Computed values

SrTaRh2 (space group P4/mmm, No. 123) | DFT (r2SCAN) | density 10.10 g/cm³ | energy above competing phases 97 meV/atom | cohesive energy 5.54 eV/atom | states at Fermi level 0.82 per eV per atom
Cu2ZnSnTeSe3 (space group P1, No. 1) | hybrid DFT (HSE06) | calculated least direct gap 0.75 eV | calculated band gap with spin-orbit coupling 0.63 eV
Sr2BeP2(130) slab (space group Cmc21, No. 36) | the study of adsorption in HSE06+D4 (starting from r²SCAN's structures) | adsorption energy of O by HSE06+D4 -0.76 eV | adsorption energy of S by HSE06+D4 -1.34 eV | adsorption energy of O less that of S by HSE06+D4 0.575 eV
Nb3WSe8 (space group Cm, No. 8) | r²SCAN+D4 | exfoliation energy 19.4 meV/Å² | exfoliation energy without the dispersion term 5.67 meV/Å²